Calculated properties

[DFT (LDA)] rhombohedral SnBiSbTe4 in R3m, rhombohedral (remark: doubtful: the gap is so narrow that the bands may be inverted): effective mass of electrons = 0.10 m_0
[DFT-PBE] monoclinic HfGeO4 in Pc, monoclinic: effective mass of electrons = 0.53 m_0
[mBJ] monoclinic Al6PAs5 in Pm, monoclinic: effective mass of electrons = 0.35 m_0
[DFT (LDA)] cubic Mg2PbO4 in Fd-3m, cubic: effective mass of electrons = 0.13 m_0
[AM05] tetragonal Cs4RbCa2As3 in I4/mmm, tetragonal: effective mass of electrons = 0.20 m_0
[PBE+D3(BJ)] Ga2Te2ClI in P2/m (remark: doubtful): effective mass of electrons = 0.39 m_0
[DFT-PBE] rhombohedral ordered Sc0.5In0.5N in R3m, rhombohedral: effective mass of electrons = 0.21 m_0
[DFT-r2SCAN] monoclinic Tl3AsSeS2 in Cm, monoclinic: effective mass of electrons = 0.74 m_0
[r²SCAN+D3(BJ)] trigonal WSeTe in P-3m1, trigonal, freestanding sheet, 1-layer slab: effective mass of electrons = 0.36 m_0
[DFT-r2SCAN] Mg4ZnS3Se2 in Cm: effective mass of electrons = 0.24 m_0
[optB88-vdW] Mg3ZnSi4N8 in P1: effective mass of electrons = 0.35 m_0
[PBE+D3(BJ)] tetragonal Bi4O4Br3Cl in I4mm, tetragonal: effective mass of electrons = 0.41 m_0